DFT results

adsorbed PH3 on 4H-SiC(0001):H with every surface Si site bearing one H, coverage 1.02 per nm², intact / r²SCAN+rVV10 (remark: not checked against measurements) / binding energy to the surface (negative if bound) -0.12 eV
germanium, V_Ge center, net spin 2 μB at charge -2 and 1 μB at charge -3 / HISS (remark: the spin is unsure) / configuration-coordinate difference ΔQ between the q = -2 and q = -3 equilibrium geometries 2.75 amu^½ Å / largest atomic displacement between the -2 and -3 charge states 0.13 Å
the reaction MoOCl* → MoCl* + O* on Mo/N-terminated β-Mo2N(001) / harmonic transition-state theory on rev-vdW-DF2 (remark: this method missed its lab check on barriers) / log10 of the forward rate constant in s⁻¹ at 200 °C -5.5 / log10 of the forward rate constant in s⁻¹ at 300 °C -2.2 / log10 of the forward rate constant in s⁻¹ at 400 °C 0.1 / log₁₀(k_−1/s⁻¹), reverse step, per site with θ = 1 for each reacting adsorbate, T = 300 °C 7.7
a Si dangling bond (backed by one Ge, one O and one Si) with Al in place of the Si near the interface of HfO2/SiO2 on Si0.75Ge0.25(001) strained to Si, 0.6 Å into the Si0.75Ge0.25 from interface 1, the upper (001) face of Si0.75Ge0.25 against SiO2 / r²SCAN (remark: one site in one model; shallow levels aren't counted) / defect charge q stable over the whole Si0.75Ge0.25 bandgap 0.00 e
amorphous phase of InGaZnO4 (270 K/ps quench), O atom (bonded to 1 In, 2 Ga and 1 Zn; 3.67 Å from the defect) at interstitial H (charge -1; as H on metal; nearest metals Zn at 1.7 Å, In at 1.8 Å, Ga at 3.0 Å, Zn at 3.0 Å and Ga at 3.5 Å) / r²SCAN (remark: such values missed their lab check; a learned potential made the glass; usually not the lowest form at this charge) / ¹⁷O C_Q 3.48 MHz / EFG asymmetry parameter η 0.64
bare W(110), reaction HfCp(NMe2)3 → C11H22HfN3* + H* (by C-H scission; HfCp(NMe2)3 = (cyclopentadienyl)tris(dimethylamido)hafnium) at a full inhibitor layer of CF3COOH (bound by CF3COOH → C2OF3* + O* + ½ H2; 3.4 per nm²), less one molecule per cell,, 1.48 nm² cell, gas at 10 Pa / transition-state theory on optB88-vdW//r²SCAN+rVV10 (remark: not checked against measurements; a product has no bond to the surface, and might desorb; with estimated vibrations) / log10 of the reverse rate constant in s⁻¹ at 250 °C 8.3
surface dissociation step Ni(C2H5)Cl* + * → Ni(C2H4)Cl* + H* on Al/Ni-terminated NiAl(110) / rev-vdW-DF2 (remark: this method missed its lab check; the barrier may be too low, as DFT didn't follow the whole path) / ETS − EIS, with the adsorbed reactant as initial state 0.49 eV
gas-phase dissociative electron attachment e⁻ + C4F10 → n-C3F7 + CF3⁻, parent molecule: decafluorobutane / B2GP-PLYP-D3(BJ)//ωB97X-D3(BJ) (remark: not checked against measurements) / Eth (thermochemical, 0 K) 2.06 eV
cubic iridium (space group #225), free-standing (111) slab, 2.22 nm thick,, 10 atomic layers, 300 K, current along [10-1] / RPBE on rescaled r²SCAN geometries (remark: not checked against measurements) / ballistic conductance per unit width G/W 51.2 G₀/nm / Sharvin conductance per unit cross section GSh/A 1.77 ×10¹⁵ S/m² / specific ballistic conductance (G/A) divided by its bulk value 0.887 / (σ/τ)/(σ/τ)_bulk at equal constant τ 0.727
gallium arsenide, P_As center, neutral, 1e20 defects/cm³ / r²SCAN + T-matrix and Boltzmann transport (remark: this method missed its lab check) / loss of lattice thermal conductivity (LTC) at 300 K 12 % / excess thermal resistivity at 300 K 3.3 m K/kW
the gas-phase reaction TeH(NHtBu) → TeH + NHtBu / PBE0-D3(BJ) / R(Te-N_LG) in the reactant, LG = leaving group 2.014 Å / overall Wiberg-Mayer bond order between the leaving ligand and the rest of the complex 0.94 / relaxed force constant of the dissociating bond 249 N/m / total Bader charge of the departing ligand in the reactant complex -0.41 e / electronic dissociation energy to unrelaxed fragments 231 kJ mol⁻¹
an isolated pair of neutral Sc and As atoms, lowest electronic state found, head-on collision, by centre-of-mass energy / scalar-relativistic LDA (remark: not checked against measurements) / minimum interatomic separation R_min in a collision at 1 eV 1.721 Å / minimum interatomic separation R_min in a collision at 3 eV 1.656 Å / minimum interatomic separation R_min in a collision at 10 eV 1.497 Å / minimum interatomic separation R_min in a collision at 30 eV 1.280 Å / minimum interatomic separation R_min in a collision at 100 eV 1.015 Å / minimum interatomic separation R_min in a collision at 300 eV 0.765 Å
monoclinic HfO2 (space group P21/c), P on Hf's site, charge -1, C1 symmetry, local vibrational mode: the only one / r²SCAN (remark: its lab check passed, but had no case like this; may lie within the host's longitudinal optical band) / harmonic vibrational frequency 843 cm⁻¹
interstitial H in amorphous Ga2O3, 180-atom sample no. 5 / DD-PBE0 (remark: a learned potential made the glass; not checked against measurements) / (+1/-1) transition level below the conduction band minimum (most stable site for each charge state, hydride only for charge -1) 0.48 eV / Ec − E(+1/-1), lowest-energy site for each charge state 0.73 eV
unsupported 6-cation-layer HfO2 (-111) slab cleaved from the monoclinic P21/c phase, bare, doped with 1 Ti for Hf per 44 Å² cell, dopants in the outermost cation layer / LDA on r²SCAN+rVV10 geometries (remark: the same calculation in r2SCAN+rVV10 missed its lab check) / Ti seg. energy vs. mid-film position (favorable when negative) -0.243 eV per Ti
amorphous multicomponent oxide with In, Ga and Zn cations in a mole ratio of 1:3:6, O atom (bonded to 1 In, 1 Ga and 1 Zn at 1.85 to 2.12 Å), defect-free, quenched sample 3 / r²SCAN with semicore states (remark: such values missed their lab check; a learned potential made the glass) / ¹⁷O C_Q 5.68 MHz
cubic scandium trialuminide (space group #221), substitutional Mo solute on the Al site at a coherent (111) twin boundary, a mirror twin / r²SCAN (VASP) (remark: not checked against measurements) / segregation energy at the site closest to the fault plane (negative = bound) -0.098 eV / change in the fault energy per 1% of sites (of the Al sites, estimated for a dilute random solution) -3.8 mJ/m²
methylated amorphous SiO2 with 2.8 Si-CH3/nm² and 1.4 OH/nm² (model of SiOCH), reaction O-H* + SiH3(nBu) → O-SiH2(nBu)* + H2 (SiH3(nBu) = butylsilane), 1.45 nm² cell, gas at 10 Pa / transition-state theory on HSE06-D3(BJ)//r²SCAN+rVV10 (remark: r2SCAN+rVV10 missed its lab check on sticking probabilities; one patch of a glass that a learned potential made; the slab may have a lower form) / log10 of the site-normalised net rate (s⁻¹) at 150 °C, parallel reactions not considered -12.2 / log10 of the site-normalised net rate (s⁻¹) at 250 °C, parallel reactions not considered -10.2 / log10 of the site-normalised net rate (s⁻¹) at 350 °C, parallel reactions not considered -8.8 / log10 of the site-normalised net rate (s⁻¹) at 450 °C, parallel reactions not considered -7.8
hexagonal lanthanum oxide, Al_La-F_O complex, in its lowest form at each charge / r²SCAN (remark: not checked against measurements) / Ω_rel at q = 0 -2.7 Å^3
GeH2(SiH3)-H + H2O2 reaction (aqueous Ge-H oxidation, cluster model of SiGe), 3 further explicit waters, etchant at 1 mol/L, one-step oxidation / LC-ωPBE-D3(BJ)/SMD//B3LYP-D4 (remark: this method missed its lab check; the change with temperature is unreliable; B3LYP-D4 and ωB97M-V disagree, so the saddle may be misplaced; ωB97M-V's barriers for Ge and SiGe are far above those from measured etch rates) / log10 of the pseudo-first-order Eyring rate constant per bond in s⁻¹ at 80 °C and 1 mol/L etchant -16.8
HfI4 adsorbed on amorphous Al2O3 with 7.2 OH per nm², coverage 0.90 per nm², intact / r²SCAN+rVV10 (remark: one small patch, and a learned potential made the glass; the surface is metastable, as it has a lower form; a bond of the surface opens) / surface preparation energy (distortion to the adsorption geometry) 1.73 eV / ΔE_def of the adsorbate 2.85 eV / E_int between the deformed adsorbate and surface -6.93 eV / E_ads,nl (nonlocal dispersion part of the adsorption energy) -0.77 eV / ΔZPVE upon adsorption 0.02 eV / highest-frequency harmonic mode of the adsorbate 165 cm⁻¹
reaction SiHOCH(CH2N(CH3)2)(CH3)* → SiOCH(CH2N(CH3)2)(CH3)* + H* on Ni/Si-terminated NiSi(010) (axes b < a < c) / RPBE//rev-vdW-DF2 (remark: not checked against measurements) / ΔEr (each adsorbed species calculated separately) -0.42 eV
isolated neutral Ni–Y diatomic system, lowest electronic state found, positive if the Y end is positive / scalar-relativistic r²SCAN / electric dipole moment at an internuclear distance of 2 Å 2.01 D
wurtzite-structure Al0.75Sc0.25N with 8.33% of its cation sites occupied by La, (0001) film at +2% biaxial strain, one quasi-random Al32Sc12La4N48 cell / r²SCAN+rVV10 / effective coordination of N atoms 3.6 / average bond distance of N to its bonded neighbors 1.968 Å